Calculated properties

interstitial H near the interface of HfO2/SiO2 on Si(110), 0.6 Å into the Si from interface 1, the upper (110) face of Si against SiO2, bonded to 1 Si at charge +1, bonded to 1 Si at charge -1; HSE (remark: one site in one model; its depth differs with its charge; this method missed its lab check; includes rebonding); mass-weighted displacement ΔQ between the charge states (+1/-1) 10.5 amu^½ Å
α-cristobalite SiO<sub>2</sub>(101) with a single-silanol density of 4.9 nm⁻², band of the Si-O stretch of OH bonded to Si (mixed with the symmetric N-C stretch of CH3 bonded to N; the higher in wavenumber of 2 such; 2 modes per cell) at the reacting site after the step O-H* + Mo(NMe2)4 → O-Mo(NMe2)3* + HNMe2, 1.6 nm² cell; GGA-PBEsol (remark: the product may have lower forms); mean length of the stretching bonds 1.624 Å
amorphous phase of In-Ga-Zn-O with 3:1:1 cation stoichiometry, O atom (of a hydroxyl; neighbours In at 2.17 Å (which has 6 O), In at 2.23 Å (5 O); H at 0.986 Å; 0.99 Å from the defect) at interstitial H (charge -1; as a hydroxyl; nearest metals In at 2.7 Å, In at 2.7 Å, In at 2.7 Å, In at 2.8 Å and Ga at 3.1 Å); r²SCAN ΔSCF (remark: a learned potential made the glass; metals trap two of the electrons, and in HSE06 such forms are almost never as stable as charge +1; includes a lasting rearrangement of the glass; without the cell's charged background, about 0.2 eV higher per unit of positive charge); core-level O 1s binding-energy shift (relative to its element's mean in the defect-free film) 0.78 eV
NiSi<sub>2</sub> (nickel disilicide) (space group Fm-3m), H at an interstitial site, another low site, H next to 1 Ni and 2 Si, 1.39 Å from the nearest ideal Si site; r²SCAN; Bader charge of H -0.67 e; Bader volume of H 4.9 Å³
ZrO<sub>2</sub>:(Al,Cl) in the polar Pca2₁ phase, 6.25% cation-site Al and 3.12% anion-site Cl, stress-free, one quasi-random Zr30Al2O62Cl2 cell, uniform polarization reversal with oxygen crossing the cation planes, through Pbcm; GGA-PBEsol (remark: the same calculation in r2SCAN+rVV10 missed its lab check; real films switch at far lower fields); intrinsic coercive field from the path's steepest slope (forward) 16.0 MV/cm; intrinsic coercive field from the path's steepest slope (backward) 16.0 MV/cm
amorphous Ga<sub>2</sub>O<sub>3</sub> (a-Ga<sub>2</sub>O<sub>3</sub>), O atom (bonded to 3 Ga; 3.89 Å from the defect) at an O vacancy holding two H (charge +2; as one H on metal and a hydroxyl; the missing O was bonded to 3 Ga; nearest metals Ga at 1.7 Å, Ga at 2.1 Å, Ga at 2.9 Å, Ga at 3.3 Å and Ga at 3.4 Å); r²SCAN (remark: such values missed their lab check; a learned potential made the glass); quadrupole coupling C_Q of ¹⁷O 5.43 MHz; field-gradient asymmetry η 0.45
hexagonal gallium nitride, Cr substitutional on Ga, charge -1, spin 2, about C3v symmetry, nucleus: N with 3 Ga at 1.92 Å and 1 Cr at 2.02 Å, 2.02 Å from the atom with the most spin; r²SCAN on HSE06 geometries; quadrupole coupling eQVzz/h of ¹⁴N -0.94 MHz; net spin on the atom (in its Voronoi cell) 0.019 electrons
H interstitial in amorphous In-Ti-O (In:Ti = 5:1); DD-PBE0 (remark: a learned potential made the glass; not checked against measurements; some of its traps are shallow in r2SCAN, and may ionise in a larger cell); standard deviation over sites of the energy as a hydroxyl beside two trapped electrons less that as a hydride (charge -1) 0.41 eV
theta-Al2O3 (space group C2/m), interstitial C, in the lowest form on its migration path; HSE (remark: not checked against measurements); lowest principal value of the elastic dipole (positive if it expands the crystal) (charge -2, Fermi level at the valence band top) 13.8 eV; middle principal value of the elastic dipole (positive if it expands the crystal) (charge -2, Fermi level at the valence band top) 17.3 eV; highest principal value of the elastic dipole (positive if it expands the crystal) (charge -2, Fermi level at the valence band top) 27.0 eV
SiHCl<sub>3</sub> adsorbed on Si(111)-(1×1)-Cl with monolayer Cl termination of the top Si atoms, coverage 0.87 per nm², intact; ωB97M-V//r²SCAN+rVV10 (remark: not checked against measurements); adsorption energy (negative if bound) -0.33 eV
one-layer CuAlP<sub>2</sub>S<sub>6</sub> sheet adopting the CuInP<sub>2</sub>S<sub>6</sub> structure, in a form with no polar shift, on its own relaxed lattice; r²SCAN (remark: not checked against measurements); energy relative to the polar form 193.09 meV per 10-atom cell
wurtzite aluminum nitride (space group P6<sub>3</sub>mc), Hf substitutional on Al complexed with a Sc substitutional on Al, charge 0, spin 1/2, about C1 symmetry, nucleus: Sc with 4 N at 2.05 to 2.11 Å, part of the defect and with the most spin; DD-PBE0 on HSE06 geometries (remark: not checked against measurements); quadrupole coupling eQVzz/h of ⁴⁵Sc 16.7 MHz